Within GGA-PBEsol, the (10-10) facet of Zr2AgZn6 (P6/mmm, hexagonal) (d_slab = 13.1 Å) is found to have a calculated band gap of 0.00 eV.